tetragonal BaLu2Se5Zn (#140) was studied in PBEsol, where its average volume per atom equals 23.7 Å^3/atom.
orthorhombic AuS2Sb (#62) was studied in BEEF-vdW, where its average volume per atom equals 26.2 Å^3/atom.
PbGeTe4 (I422) was studied in AM05, where its average volume per atom equals 30.6 Å^3/atom.
rhombohedral Se8Te3W (#166) was studied in r2SCAN+rVV10, where its average volume per atom equals 27.2 Å^3/atom.